## Ba3Al2Si2 (Immm)
GGA-PBEsol results
DOS within ~0.2 eV of EF: 0.525 states/eV per atom

## Ta2WSi6, slab cut parallel to the (001) plane, approximately 13 Å in thickness, {0001}-oriented in the parent hexagonal frame, vanadium in place of the outermost tantalum
RPBE results
DOS within ~0.2 eV of EF: 0.561 states/eV per atom
near-EF spin polarization: -18.61 %
max. atomic spin moment ms: 0.860 Bohr magnetons

## fcc elemental ruthenium, (111) slab, 6.5 Å thick film
GGA-PBEsol results
DOS within ~0.2 eV of EF: 0.952 states/eV per atom

## Mg3Au (P6_3/mmc), (0001) slab, 12.7 Å thick film
revPBE+D3(BJ) results
remark: doubtful
DOS within ~0.2 eV of EF: 0.315 states/eV per atom

## delafossite PdCoO2 (R-3m)
GGA-PBE results
remark: doubtful
DOS within ~0.2 eV of EF: 0.200 states/eV per atom

## HfTiC (Cmmm), (010) slab, 7.6 Å thick film
GGA-PBEsol results
DOS within ~0.2 eV of EF: 0.895 states/eV per atom

## Cu (Fm-3m), (001) surface, 5.4 Å film
LDA results
DOS within ~0.2 eV of EF: 0.326 states/eV per atom

## TiSi (titanium monosilicide) (Cmmm), (010) slab, 8.1 Å thick film
LDA results
DOS within ~0.2 eV of EF: 0.836 states/eV per atom

## TiVO4 (P-42_1m), (100) slab, 4.6 Å thick film
GGA-PBE results
DOS within ~0.2 eV of EF: 0.355 states/eV per atom
near-EF spin polarization: 98.28 %
max. atomic spin moment ms: 0.886 Bohr magnetons

## ordered Ta0.5Nb0.5Al3 (C2/m), (010) slab, 5.8 Å thick film
GGA-PBE results
DOS within ~0.2 eV of EF: 0.662 states/eV per atom

## TiPt8 (I4/mmm), (001) slab, 3.9 Å thick film
GGA-PBE results
DOS within ~0.2 eV of EF: 1.221 states/eV per atom

## Ge2PbC3 (P3m1), two-dimensional (2D) nanosheet, thickness of 2 layers
rev-vdW-DF2 results
DOS within ~0.2 eV of EF: 0.174 states/eV per atom

## zinc blende iron mononitride, (110) slab, 10.3 Å thick film
r²SCAN results
remark: doubtful
DOS within ~0.2 eV of EF: 0.597 states/eV per atom

## WSiC2 (R3m)
GGA-PBEsol results
DOS within ~0.2 eV of EF: 0.396 states/eV per atom
⟨vF⟩: 3.408 10⁵ m/s

## PdAu (R-3m)
GGA-PBE results
remark: doubtful
DOS within ~0.2 eV of EF: 0.655 states/eV per atom

## AuInAsCl (Pmn21)
LDA results
remark: doubtful
DOS within ~0.2 eV of EF: 0.154 states/eV per atom

## MgPt2Al, slab cut parallel to the (001) plane, thickness ≈ 10 Å, indices referred to the ordered cell, Zn substituted for the outermost Mg
optB88-vdW results
remark: doubtful
DOS within ~0.2 eV of EF: 0.417 states/eV per atom

## elemental bismuth-I, (11-20) slab, 9.2 Å thick film
GGA-PBE results
remark: doubtful
DOS within ~0.2 eV of EF: 0.236 states/eV per atom

## ordered Ta0.5Nb0.5Tc, slab cut parallel to the (110) plane, film thickness ~9 Å
rev-vdW-DF2 results
DOS within ~0.2 eV of EF: 0.812 states/eV per atom

## ordered PtGe0.5Si0.5 (P2_1/m), (010) slab, 7.3 Å thick film
LDA results
DOS within ~0.2 eV of EF: 0.377 states/eV per atom

## NiCu4 (C2/m), (100) surface, 3.6 Å film
r²SCAN results
remark: doubtful
DOS within ~0.2 eV of EF: 0.603 states/eV per atom

## NbTiO4 (I-4m2)
GGA-PBE results
DOS within ~0.2 eV of EF: 0.577 states/eV per atom
near-EF spin polarization: 54.38 %
max. atomic spin moment ms: 0.286 Bohr magnetons

## MnP-type iron(III) phosphide
r²SCAN results
remark: not the ground state
DOS within ~0.2 eV of EF: 0.270 states/eV per atom
near-EF spin polarization: -31.68 %
max. atomic spin moment ms: 0.520 Bohr magnetons
experiment: ordered moment = 0.37 μB (for Fe, 4.2 K, Fe II site)

## Ti3SnS8 (P-3m1), two-dimensional (2D) nanosheet, 1-layer
PBE+rVV10L results
remark: doubtful
DOS within ~0.2 eV of EF: 0.075 states/eV per atom